Computed values

With PET-OMat-S (machine-learned potential), we obtain for 4H-ZnS in P6₃mc (started as P63mc (form 2)) an energy relative to the P63mc (form 1) structure of 0.69 meV/atom.